First-principles data

Si DB with Si_2O backbonding near the Al2O3/Si(001) interface, 0.6 Å into the Si from interface 2, the lower (001) face of Si against Al2O3, total charge 0, reaction: Si• + NH3 → Si-NH2 + H; HISS + transition-state theory with a kT/h prefactor (remark: one path at one site in one model; the bonds that change differ from those named; the released atom ends up bonded, not free; not checked against measurements); log10 of the reverse-reaction rate per second with zero-point vibrational energy correction, 125 °C -0.9; log10 of the reverse-reaction rate per second with zero-point vibrational energy correction, 400 °C 5.0
O vacancy in the vicinity of the a-SiO2/a-Al2O3 interface, 2.6 Å into the amorphous Al2O3 from interface 1, total charge 0, reaction: the O vacancy + H2 → 2 H on its cations; r2SCAN + transition-state theory with a kT/h prefactor (remark: one path at one site in one model; not checked against measurements); log10 of the reverse-reaction rate per second with zero-point vibrational energy correction, 125 °C -16.4; log10 of the reverse-reaction rate per second with zero-point vibrational energy correction, 400 °C -4.2
undercoordinated O with one Al neighbor near the interface of amorphous Al2O3 on monolayer MoS2, 0.9 Å into the amorphous Al2O3 from interface 2, total charge 0, reaction: O-H → bare O + H on a nearby anion; HISS + transition-state theory with a kT/h prefactor (remark: one path at one site in one model; the atom ends bonded to another, not bare; a route with other bond changes is lower; not checked against measurements); log10 of the reverse-reaction rate per second with zero-point vibrational energy correction, 125 °C 9.8; log10 of the reverse-reaction rate per second with zero-point vibrational energy correction, 400 °C 11.3
an As dangling bond (backed by two Ga and one As) near the interface of Al2O3 on As-terminated GaAs(001), 1.6 Å into the GaAs from interface 2, the lower As-terminated (001) face of GaAs against Al2O3, total charge 0, reaction: As-H → H in one of that atom's back bonds; HISS + transition-state theory with a kT/h prefactor (remark: one path at one site in one model; the bonds that change differ from those named; not checked against measurements); log10 of the reverse-reaction rate per second with zero-point vibrational energy correction, 125 °C -3.6; log10 of the reverse-reaction rate per second with zero-point vibrational energy correction, 400 °C 3.4